Calculated properties

r2SCAN+rVV10 gives a surface N atom (bonded to H and 2 Si, and to Ga of the adsorbate; 0.8 Å below the adsorbate-free surface's top heavy atom) beside intact adsorbed GaMe3 on a-Si3N4 with 4.3 F/nm² and 4.3 NH/nm² (adsorbed at a surface density of 0.86 × 10¹⁴ per cm²) (remark: one small patch, and a learned potential made the glass; the surface is metastable, as it has a lower form) a bond distance R(N–H) of 1.02 Å, a minimum N–Si bond length of 1.76 Å, a largest bonded N–Si distance of 1.78 Å and a surface–adsorbate N–Ga bond length of 2.28 Å.